Calculated properties

orthorhombic Si4Ti3V (#47) was studied in hybrid DFT (HSE06), where its density of states within about 0.2 eV of the Fermi level equals 0.417 states/eV per atom.
BaNa2Y (P4/mmm) was studied in DFT (LDA), where its density of states within about 0.2 eV of the Fermi level equals 1.517 states/eV per atom.